Computed values

Sr$_{2}$SiSe$_{4}$ (Pnma), sodium-for-strontium substitution by the study of a defect (r2SCAN+rVV10, against HSE06's band edges, with one trapped carrier's self-interaction removed) -> defect formation energy (DFE) with E$_{F}$ at the center of the band gap, under defect-favoring growth conditions -0.06 eV